Calculated properties

With HSE06 on r2SCAN geometries, we obtain for an In atom (bonded to 5 O; 3.66 Å from the defect) at an O vacancy holding two H (charge 0; as two H on metals; the missing O was bonded to 2 In and 2 Zn; nearest metals In at 2.0 Å, Zn at 2.2 Å, In at 2.3 Å, Zn at 2.5 Å and Zn at 3.5 Å) in low-density a-InGaZnO4 (ρ = 5.53 g/cm³) (remark: such values missed their lab check, which had only other elements; a learned potential made the glass) a ¹¹⁵In quadrupolar coupling constant C_Q of 245 MHz.